Calculated properties

Calculations on the reaction Al(dmap)(CH3)* → Al(dmap)* + CH3* on Al/Ni-terminated NiAl(110) precovered with 3.2 Al(CH3) per nm² (0.94 nm² cell, dmap: 1-dimethylamino-2-propoxide) with r2SCAN+rVV10//rev-vdW-DF2 (remark: the same calculation in rev-vdW-DF2 missed its lab check on clean surfaces' barriers) yield an activation barrier relative to the adsorbed reactant of 1.13 eV, an ETS − E(separately adsorbed products) of 0.61 eV and a difference in gas-referenced transition-state energy between the covered and clean surfaces (covered − clean) of 0.06 eV.

Calculations on an O atom (neighbours Ga at 1.80 Å (which has 4 O), Ga at 1.90 Å (5 O), In at 2.18 Å (6 O)) in amorphous In-Ga oxide (In:Ga = 1:5) (defect-free, quenched sample 4, 1 eV broadening, energy scale calibrated to ZnO's measured peak) with r2SCAN with half a core hole (remark: not checked against measurements; a learned potential made the glass) yield an O K-edge absorption cross section at the 1st of 2 peaks of 1.57 Mb and an O K-edge XAS peak cross-section (peak 2 of 2) of 0.68 Mb.

Calculations on an excess Ge atom in non-crystalline Ta₅₀Si₂₀N₃₀ (optimized from starting points in the largest free-volume pockets, avg. over sites) with RPBE on r2SCAN geometries (remark: not checked against measurements; a learned potential made the glass; the glass settled further at some sites) yield an E_sol vs. bulk Ge of 0.88 eV.

With HSE06 on r2SCAN geometries, we obtain for an O atom (bonded to 2 In and 1 Zn; to 3 In and 1 Zn without the defect; 1.64 Å from the defect) at interstitial H (charge -1; as a hydroxyl; nearest metals In at 2.6 Å, Zn at 2.6 Å, In at 2.6 Å, In at 2.9 Å and Zn at 2.9 Å) in a-In-Zn-O (cation ratio In:Zn = 1:1) (remark: such values missed their lab check; a learned potential made the glass; metals trap two of the electrons, and in HSE06 such forms are almost never as stable as charge +1; includes a lasting rearrangement of the glass) an oxygen-17 quadrupolar coupling C_Q of 2.47 MHz.

Calculations on an extra Ag atom in amorphous Ru50Ti50 (relaxed from the largest voids, mean over sites) with RPBE on r2SCAN geometries (remark: the same calculation in r2SCAN missed its lab check; a learned potential made the glass; a lower path may be missing; the glass settled further at some sites; other atoms move most in some hops; single hops understate the barrier to diffusion) yield a minimum migration energy for one hop of 1.09 eV.

Calculations on rhodium replacing gallium in alpha-Ga₂O₃ (#167) with r²SCAN yield a net atomic charge of Rh from Bader analysis, defect charge state +3 of 1.96 e, a net atomic charge of Rh from Bader analysis, defect charge state +2 of 1.84 e, a net atomic charge of Rh from Bader analysis, defect charge state +1 of 1.66 e and a net atomic charge of Rh from Bader analysis, defect charge state 0 of 1.37 e.

With TASK, we obtain for interstitial-type C defect near the boundary of non-crystalline HfO₂ on non-crystalline In₃GaZn₂O₈ (0.9 Å into the amorphous In3GaZn2O8 from interface 2, bonded to 3 O at charge +4, bonded to 1 In + 2 O at charge +2) (remark: one site in one model; one charge is only metastable; the glass itself may hold the carrier; includes a wider rearrangement of the stack; not converged with the cell's size; its depth differs with its charge; the same calculation in HSE06 missed its lab check) a (+4/+2) charge transition level above the a-In₃GaZn₂O₈ VBM of 2.55 eV.

With r²SCAN, we obtain for a Zn atom (bonded to 4 O; 2.40 Å from the defect) at two interstitial H from a split H2 (charge 0; as one H on metal and a hydroxyl; the metals nearest to either H are In at 1.7 Å, Zn at 2.4 Å, Zn at 2.4 Å, In at 2.8 Å and Zn at 3.4 Å) in low-density non-crystalline InGaZnO₄ (mass density 4.75 g/cm³) (remark: such values missed their lab check; a learned potential made the glass; the structure isn't a minimum in HSE06; the sign means little, as η is near 1) a C_Q (e²qQ/h) of ⁶⁷Zn of -14.4 MHz and an electric field gradient asymmetry parameter of 0.99.

With HSE06, we obtain for C on Ga's site with added H near the interface of Si3N4 on the polar faces of GaN (depth 5.7 Å in the GaN, Ga-polar (0001) face against Si₃N₄, interface 1) (remark: one site in one model; the passivant doesn't stay bonded at the defect) an integrated spin density in charge state +2 of 0.00 μB.

Calculations on hafnium replacing silicon complexed with a lithium interstitial in quartz (SiO₂) (#154) (q = +1) with r²SCAN (remark: such values missed their lab check) yield an initial-state chemical shift of the silicon 2p binding energy for one atom 4.0 Å from the centre of the defect, referenced to the perfect lattice of 1.18 eV, a silicon 2p initial-state core-level shift (CLS) in binding energy with respect to the pristine crystal, for the one atom with the lower value among 2 inequivalent types 4.1 Å from the center of the defect of 0.92 eV, an initial-state chemical shift of the silicon 2p binding energy, referenced to the perfect lattice, for the atom with the higher value of 2 distinct kinds lying 4.1 Å from the centre of the defect of 0.98 eV and an initial-state O 1s core-level shift (CLS) in binding energy vs. pristine bulk, mean over 2 atoms 5.1 Å from the defect centre of 0.95 eV.

Calculations on P diffusing outward at the W(110) surface (1.8 P atoms/nm² coverage, out of the favoured site 2.15 to 4.3 Å below the surface into the favoured surface site) with rev-vdW-DF2 (remark: not checked against measurements; the saddle leads to a state with a displaced host atom; not the effective barrier, as the route passes a lower minimum that would trap the atom) yield an energy of the saddle point relative to the starting site, without zero-point energy of 0.09 eV.

Calculations on the recoil ejection of Mo from the surface of (100) surface of molybdenum, initially bare, with 2.5 fluorine atoms added per square nanometer (Mo kicked along the outward surface normal with 7.291 eV, bonded by 9 Mo-Mo and 1 Mo-F bonds, 1.70 Å beneath the topmost atom, 0.79 nm² supercell, T = 0 K, single trajectory) with r2SCAN molecular dynamics yield a peak magnitude of the restoring force acting on the Mo recoil of 5.25 eV/Å, a molybdenum height increase Δh at peak force of 0.55 angstrom, an emission angle with respect to the normal at the moment the molybdenum escapes the surface of 34 degrees, a kinetic energy of the outgoing molybdenum atom transverse to the surface normal as it comes free of 0.12 eV, a slab kinetic energy at the moment of Mo escape of 0.44 eV and a largest slab-atom displacement at the moment the ejected Mo comes clear of 2.94 angstrom.

Calculations on Mg on Al's site next to N on O's site in α-Al2O3 (R-3c) (charge +1, spin 1/2, about C1 symmetry, nucleus: Al with 5 O at 1.85 to 1.97 Å and 1 N at 1.93 Å, 1.93 Å from the atom with the most spin) with r2SCAN on HSE06 geometries (remark: the isotropic part lacks core polarization) yield a ²⁷Al isotropic hyperfine coupling constant of -24.5 MHz and a ²⁷Al anisotropic hyperfine constant b (A∥ = a + 2b) of 0.78 MHz.

With RPBE//r2SCAN+rVV10, we obtain for the removal of one surface atom as H2O(g) on SrTiO₃(001) (tetragonal, TiO₂-terminated), bare before adsorption of 9.9 HCl per nm² (simulation cell with a 1.21 nm² cross-section parallel to the surface) (remark: not checked against measurements; a rebuilt layer, which a real surface needn't reach; an upper bound) an E_rem, lowest value among the sites found, any ligands sourced from the surface of 1.05 eV.

Calculations on MoO₂Br₂ adsorbed on Si-terminated Mo₃Si(110) precovered with 11.8 O per nm² (1.35 nm² of surface per periodic cell) with rev-vdW-DF2 (remark: the surface itself rearranges; the layer rearranges into a higher form than its reference, and a lower one may exist; the layer has a lower arrangement that the search missed) yield an adsorbate net charge from Bader charge analysis of -1.89 e, an adsorbate-induced work function change of 0.01 eV and a top harmonic vibrational frequency of the adsorbed species of 681 1/cm.

Calculations on an O atom (bonded to 1 Ga and 3 Zn; 3.64 Å from the defect) at interstitial H (charge -1; as a hydroxyl; nearest metals Zn at 2.5 Å, Zn at 2.5 Å, Zn at 2.5 Å, Zn at 2.8 Å and Ga at 3.2 Å) in amorphous multicomponent oxide with In, Ga and Zn cations in a mole ratio of 1:1:4 with r²SCAN (remark: not checked against measurements; a learned potential made the glass; it may ionize in a larger cell; metals trap two of the electrons, and in HSE06 such forms are almost never as stable as charge +1; without the cell's charged background, about 0.2 eV higher per unit of positive charge; with the core hole its sign may differ) yield an O 1s binding energy shift in the initial-state approximation, relative to the O mean in the pristine film of 0.54 eV and an initial-state O 1s core-level binding energy shift relative to the same atom in the defect-free structure of 0.12 eV.

Calculations on the gas-phase dissociative ionization e⁻ + YCl3(NHMe2) → YCl2(NHMe2)⁺ + Cl + 2 e⁻ with CCSD(T)//ωB97X-D3(BJ) (remark: not checked against measurements) yield a 0 K thermochemical limit for the reaction of 11.18 eV.

With DD-PBE0 on HSE06 geometries, we obtain for calcium replacing aluminum complexed with calcium replacing aluminum in wurtzite AlN (charge -1, spin 1/2, about Cs symmetry, nucleus: Ca with 5 N at 2.17 to 2.81 Å, part of the defect, 2.27 Å from the atom with the most spin) a calcium-43 NQCC of -4.01 MHz and a spin density integrated over the atom's Voronoi cell of 0.011 electrons.

Calculations on a Zn atom (bonded to 4 O and 1 H; to 4 O without the defect; 1.96 Å from the defect) at interstitial H (charge -1; as H on metal; nearest metals Zn at 1.7 Å, Zn at 2.0 Å, In at 2.0 Å, In at 2.8 Å and Zn at 3.3 Å) in a-In-Zn-O (cation ratio In:Zn = 1:2) with LAK on r2SCAN geometries (remark: such values missed their lab check; a learned potential made the glass; it may ionize in a larger cell; usually not the lowest form at this charge) yield a C_Q (e²qQ/h) of ⁶⁷Zn of -18.8 MHz.

With r2SCAN+rVV10, we obtain for polar orthorhombic (Pca21) HfO2 with Ba on 3.12% of the cation sites and Mo on 3.12% of the cation sites (stress-free, one quasi-random Hf30BaMoO64 cell, uniform polarization reversal with oxygen crossing the cation planes, through Pbcm) (remark: this method missed its lab check; real films switch at far lower fields) an intrinsic Ec from the steepest slope of the path (forward) of 17.4 MV/cm and a backward intrinsic coercive field (maximum-slope estimate from the switching path) of 18.9 MV/cm.

Calculations on an O atom (bonded to 4 In; 2.92 Å from the defect) at an O vacancy (charge +2; the missing O was bonded to 3 In; nearest metals In at 2.5 Å, In at 2.6 Å, In at 2.6 Å, In at 3.4 Å and In at 3.4 Å) in a-In-Zn-O (cation ratio In:Zn = 5:1) with r²SCAN (remark: such values missed their lab check; a learned potential made the glass; the sign means little, as η is near 1) yield an oxygen-17 quadrupolar coupling C_Q of 3.74 MHz and an electric field gradient asymmetry parameter of 0.93.

Calculations on lead replacing hafnium in HfZrO₄ (#4) (ordered alloy, elemental reference states for all atomic chemical potentials) with rev-vdW-DF2 with HSE06 band edges (remark: not checked against measurements) yield a defect formation energy E^f for a mid-gap Fermi level of 8.48 eV and a most stable charge state with the Fermi level at midgap of -2 e.

Calculations on MgCp2 adsorbed on aminated monoclinic HfO2(001), with 3.8 bridging NH2 and 3.8 bridging OH per nm² (molecularly adsorbed at 0.95 per nm²) with rev-vdW-DF2//r2SCAN+rVV10 (remark: not checked against measurements; partly dissociated, with a bond stretched by over 18%; the surface is metastable, as it has a lower form) yield an E_slab+ads − E_slab − E_ads,free of -0.75 eV.

Calculations on a Ga atom (bonded to 4 O; to 5 O without the defect; 2.22 Å from the defect) at an O vacancy (charge 0; the missing O was bonded to 1 Ga and 3 Zn; nearest metals Zn at 1.5 Å, Ga at 2.2 Å, Zn at 2.4 Å, Zn at 2.6 Å and Ga at 3.1 Å) in amorphous multicomponent oxide with In, Ga and Zn cations in a mole ratio of 1:3:6 with r²SCAN (remark: not checked against measurements; a learned potential made the glass; it may ionize in a larger cell; with the core hole its sign may differ) yield a Ga 1s binding energy shift in the initial-state approximation, relative to the Ga mean in the pristine film of 0.34 eV and an initial-state Ga 1s core-level binding energy shift relative to the same atom in the defect-free structure of 0.19 eV.